Simulation summary

According to r²SCAN + Boltzmann transport (3- and 4-phonon and isotope scattering), cubic BAs [F-43m] (remark: only informally compared with measurements) has a lattice thermal conductivity at room temperature with a boundary scattering length of 20 nm of 24.7 W/m-K, a lattice thermal conductivity at room temperature with a boundary scattering length of 100 nm of 111 W/m-K and a lattice thermal conductivity at room temperature with a boundary scattering length of 1000 nm of 616 W/m-K.

According to HSE06 (partly with r²SCAN force constants) + T-matrix and Boltzmann transport, La on Si's site in 4H-SiC [P63mc] (4H polytype, quasi-cubic (k) Si site, charge -1, no free-carrier scattering, 1e20 defects/cm³, averaged over directions) (remark: the same calculation in r2SCAN missed its lab check on dopants that give free carriers; the defect's scattering is probably a little low; from a small supercell, whose images affect the defect strongly) has a lattice thermal conductivity at room temperature with defect scattering from force-constant changes only of 178 W/m-K.

According to HSE06 (partly with r²SCAN force constants) + T-matrix and Boltzmann transport, a substitutional Mg impurity (Mg_Si) in silicon-I (-2 charge state, excluding phonon scattering by free carriers) (remark: the same calculation in r2SCAN missed its lab check on dopants that give free carriers) has a phononic thermal conductivity at room temperature with 1 × 10¹⁷ defects per cubic centimeter of 173 W/m-K, a κ_L at room temperature with 1 × 10¹⁸ defects/cm³ of 170 W/m-K, a phonon thermal conductivity at room temperature and a defect density of 1 × 10¹⁹ cm⁻³ of 149 W/m-K, a phonon thermal conductivity at room temperature and a defect density of 1 × 10²⁰ cm⁻³ of 93.7 W/m-K and a κ_L at room temperature with 1 × 10²¹ defects/cm³ of 37.5 W/m-K.

At the PBEsol (partly with r²SCAN force constants) + T-matrix and Boltzmann transport level, substitutional Sc on the Ga site (Sc_Ga) in indium gallium zinc oxide [R3m] (ordered structure, neutral charge state, defect concentration 1×10²⁰ cm⁻³) (remark: the same calculation in r2SCAN missed its lab check; the real, disordered material conducts heat much less well) shows a phonon thermal conductivity normal to the c-axis at room temperature of 24.9 W/m-K and a lattice thermal conductivity along the c axis at room temperature of 18.3 W/m-K.

According to HSE06 (partly with r²SCAN force constants) + T-matrix and Boltzmann transport, a substitutional Rh impurity (Rh_C) in diamond (carbon) (q = +1, defect density 1×10²⁰ cm⁻³, without phonon-carrier scattering) (remark: the same calculation in r2SCAN missed its lab check on dopants that give free carriers; from a small supercell, whose images affect the defect strongly) has a lattice thermal conductivity at room temperature with a boundary scattering length of 20 nm of 65.5 W/m-K, a lattice thermal conductivity at room temperature with a boundary scattering length of 100 nm of 185 W/m-K and a lattice thermal conductivity at room temperature with a boundary scattering length of 1000 nm of 369 W/m-K.

At the HSE06 (partly with r²SCAN force constants) + T-matrix and Boltzmann transport level, a F interstitial defect (F_i) in c-indium oxide (q = -1, defect density 1×10²⁰ cm⁻³, without phonon-carrier scattering) (remark: the same calculation in r2SCAN missed its lab check on dopants that give free carriers; the defect's scattering is probably a little low) shows a lattice thermal conductivity at room temperature with a boundary scattering length of 20 nm of 3.62 W/m-K, a lattice thermal conductivity at room temperature with a boundary scattering length of 100 nm of 5.90 W/m-K and a lattice thermal conductivity at room temperature with a boundary scattering length of 1000 nm of 9.72 W/m-K.

At the HSE06 (partly with r²SCAN force constants) + T-matrix and Boltzmann transport level, interstitial Si in zinc-blende GaP [F-43m] (charge +2, no free-carrier scattering, 1e20 defects/cm³) (remark: the same calculation in r2SCAN missed its lab check on dopants that give free carriers; the defect's scattering is probably a little low; from a small supercell, whose images affect the defect strongly) shows a κ_L (300 K, massless defect, IFC perturbation only) of 63.7 W/m-K.

At the PBEsol (partly with r²SCAN force constants) + T-matrix and Boltzmann transport level, substitutional Be on the Al site (Be_Al) in wurtzite aluminum nitride [P63mc] (q = -1, defect density 1×10²⁰ cm⁻³, without phonon-carrier scattering) (remark: the same calculation in r2SCAN missed its lab check on dopants that give free carriers; the defect's scattering is probably a little low) shows a phonon thermal conductivity normal to the c-axis at room temperature of 246 W/m-K and a lattice thermal conductivity along the c axis at room temperature of 224 W/m-K.

At the PBEsol (partly with r²SCAN force constants) + T-matrix and Boltzmann transport level, a Fe interstitial defect (Fe_i) in magnesium oxide [Fm-3m] (q = +2, S = 4/2, without phonon–carrier scattering, n_def = 1×10²⁰ cm⁻³) (remark: the same calculation in r2SCAN missed its lab check on dopants that give free carriers; the defect's scattering is probably a little low; leaves out scattering by the defect's spin or reorientation) shows a κ_L (300 K, massless defect, IFC perturbation only) of 32.2 W/m-K.

At the r²SCAN + T-matrix and Boltzmann transport level, Ti on Ga's site in β-Ga2O3 [C2/m] (octahedral Ga site, charge +1, no free-carrier scattering, 1e20 defects/cm³, averaged over directions) (remark: this method missed its lab check on dopants that give free carriers; the defect's scattering is probably a little low; the change in the bonds probably reaches beyond the atoms calculated) shows a lattice thermal conductivity at room temperature with defect scattering from force-constant changes only of 17.9 W/m-K.

At the r²SCAN + T-matrix and Boltzmann transport level, substitutional Mg on the Al site (Mg_Al) in zinc blende aluminum phosphide [F-43m] (q = -1, defect density 1×10²⁰ cm⁻³, without phonon-carrier scattering) (remark: this method missed its lab check on dopants that give free carriers) shows a κ_lat at room temperature with the defects modeled as pure mass disorder of 105 W/m-K.